First-principles data

With r2SCAN+U, we obtain for BaCrB2O6 (No. 2) (remark: has imaginary modes; without LO-TO splitting) a top zone-centre optical mode of 1245 1/cm. Calculations on Na4P2Se6 (No. 64) with r2SCAN+rVV10 (remark: has imaginary modes; without LO-TO splitting) yield a top zone-centre optical mode of 484 1/cm.